{"formula": "W9Sn2Pt16", "sg": "C2", "case": "far pair", "xc": "PET-OMAD-S (machine-learned potential)", "binding energy E_b of the defect pair (negative for attraction) [eV]": 0.120}
{"formula": "Cu4Mg2Si2S2SbTe5", "sg": "No. 1", "case": "closely spaced dopants", "xc": "rev-vdW-DF2", "remark": "doubtful: it includes the strain energy of another functional's geometry", "binding energy E_b of the defect pair (negative for attraction) [eV]": -0.289}
{"formula": "Mg6W3O14N", "sg": "P1", "case": "far pair", "xc": "vdW-DF2", "remark": "doubtful: it includes the strain energy of another functional's geometry", "binding energy E_b of the defect pair (negative for attraction) [eV]": 0.371}
{"formula": "Ti2Hf2Pb4SeO11", "sg": "No. 1", "case": "middle dopant pair", "xc": "r²SCAN", "binding energy E_b of the defect pair (negative for attraction) [eV]": -1.054}
{"formula": "WSi5C5N", "sg": "No. 1", "case": "middle dopant pair", "xc": "HSE", "remark": "doubtful: it includes the strain energy of another functional's geometry", "binding energy E_b of the defect pair (negative for attraction) [eV]": -0.051}
{"formula": "ordered Mg0.125Cd0.875Se0.5Te0.5", "sg": "No. 8", "case": "middle dopant pair", "xc": "PET-OMAD-S (machine-learned potential)", "remark": "doubtful: the cells may differ in a second way, such as a distortion that only some of them made, so their differences needn't come from the stated change", "binding energy E_b of the defect pair (negative for attraction) [eV]": 0.097}
{"formula": "AlBa3Sb2SO8", "sg": "No. 2", "case": "closely spaced dopants", "xc": "GGA-PBEsol", "remark": "doubtful: the cells may differ in a second way, such as a distortion that only some of them made, so their differences needn't come from the stated change", "binding energy E_b of the defect pair (negative for attraction) [eV]": -0.755}
{"formula": "Ga5TiIn3Sb9", "sg": "No. 1", "case": "closely spaced dopants", "xc": "r2SCAN+D3(BJ)", "remark": "doubtful: it includes the strain energy of another functional's geometry", "binding energy E_b of the defect pair (negative for attraction) [eV]": 0.003}
{"formula": "Pt16Ni2Nb9", "sg": "No. 12", "case": "dopants on mutually distant sites", "xc": "HSE", "remark": "doubtful: it includes the strain energy of another functional's geometry", "binding energy E_b of the defect pair (negative for attraction) [eV]": 0.005}
{"formula": "Mo3Ta3S5NSe6", "case": "sheet, dopants on mutually distant sites", "xc": "mBEEF", "remark": "doubtful: it includes the strain energy of another functional's geometry", "binding energy E_b of the defect pair (negative for attraction) [eV]": -0.150}
{"formula": "NiZr6Si5", "sg": "No. 38", "case": "middle dopant pair", "xc": "HISS", "remark": "doubtful: it includes the strain energy of another functional's geometry", "binding energy E_b of the defect pair (negative for attraction) [eV]": 0.742}
{"formula": "TiIn7As5Sb3", "sg": "Cm", "case": "far pair", "xc": "r2SCAN+D3(BJ)", "remark": "doubtful: it includes the strain energy of another functional's geometry", "binding energy E_b of the defect pair (negative for attraction) [eV]": -0.166}
{"formula": "Ta2Fe7NiRh2", "sg": "Pm", "case": "far pair", "xc": "r²SCAN", "remark": "doubtful", "binding energy E_b of the defect pair (negative for attraction) [eV]": -0.057}
{"formula": "Rh11CdTa4", "sg": "No. 38", "case": "closely spaced dopants", "xc": "PET-OMat-S (machine-learned potential)", "binding energy E_b of the defect pair (negative for attraction) [eV]": -0.072}
{"formula": "Th9Li18As16Se2", "sg": "No. 12", "case": "middle dopant pair", "xc": "r2SCAN+D4", "remark": "doubtful: it includes the strain energy of another functional's geometry", "binding energy E_b of the defect pair (negative for attraction) [eV]": 0.096}
{"formula": "Sn2Cd2Pb4AsTe7", "sg": "No. 1", "case": "closely spaced dopants", "xc": "HSE", "remark": "doubtful: it includes the strain energy of another functional's geometry", "binding energy E_b of the defect pair (negative for attraction) [eV]": 0.096}
{"formula": "BiHf9Si5", "sg": "No. 65", "case": "closely spaced dopants", "xc": "PET-OMat-S (machine-learned potential)", "binding energy E_b of the defect pair (negative for attraction) [eV]": 0.121}
{"formula": "Nb2Li6PO6", "sg": "No. 1", "case": "closely spaced dopants", "xc": "BEEF-vdW", "remark": "doubtful: it includes the strain energy of another functional's geometry", "binding energy E_b of the defect pair (negative for attraction) [eV]": -0.010}
{"formula": "Ni2Ac4Mg2O11N", "sg": "No. 6", "case": "closely spaced dopants", "xc": "r²SCAN", "remark": "doubtful: the reference from which the result counts may be unsound", "binding energy E_b of the defect pair (negative for attraction) [eV]": -2.559}
{"formula": "Pt2Au4GaSn5", "sg": "P1", "case": "middle pair", "xc": "HSE", "remark": "doubtful: it includes the strain energy of another functional's geometry", "binding energy E_b of the defect pair (negative for attraction) [eV]": 0.048}
{"formula": "GaZn7Ag4Mg4", "sg": "No. 5", "case": "dopants on mutually distant sites", "xc": "r2SCAN+SOC", "remark": "doubtful: it includes the strain energy of another functional's geometry", "binding energy E_b of the defect pair (negative for attraction) [eV]": 0.030}
{"formula": "Ni7PdPt8", "sg": "I4/mmm", "case": "middle pair", "xc": "HSE", "remark": "doubtful: it includes the strain energy of another functional's geometry", "binding energy E_b of the defect pair (negative for attraction) [eV]": -0.295}
{"formula": "Bi10Sn2Se9O12", "sg": "No. 1", "case": "closely spaced dopants", "xc": "GGA-PBEsol", "remark": "doubtful: the cells may differ in a second way, such as a distortion that only some of them made, so their differences needn't come from the stated change", "binding energy E_b of the defect pair (negative for attraction) [eV]": -0.665}
{"formula": "ReNb8N9", "sg": "No. 8", "case": "middle dopant pair", "xc": "HSE", "remark": "doubtful: it includes the strain energy of another functional's geometry", "binding energy E_b of the defect pair (negative for attraction) [eV]": 0.755}